DFT results

[transition-state theory on optB88-vdW//r2SCAN+rVV10] OH-terminated amorphous Al2O3 (7.2 OH nm⁻²), reaction O-H* + GaCl3 → O-GaCl2* + HCl, 10 Pa gas pressure, 1.11 nm² cell (remark: r2SCAN+rVV10 missed its lab check on sticking probabilities; one patch of a glass that a learned potential made; other bonds change too; the saddle covers only part of the step; the slab has a lower form; with estimated vibrations): log10(k_rev/s⁻¹) at 250 °C = 9.8, log10 of the reaction probability per surface collision at 250 °C = -0.1
[transition-state theory on r2SCAN+rVV10] clean W(110), reaction MoO2Cl2 → MoOCl2* + O* at a full inhibitor layer of butylphosphonic acid (bound by BuPO3H2 → PC4H10O3* + ½ H2; 5.4 per nm²), 10 Pa gas pressure, 1.48 nm² cell (remark: not checked against measurements; a higher saddle may lie on the way; from a constrained structure, not a true saddle; other bonds change too; the inhibitors move aside, over an unknown barrier; the top may be a constrained point on the way into the layer; with estimated vibrations): log10(k_rev/s⁻¹) at 400 °C = -2.5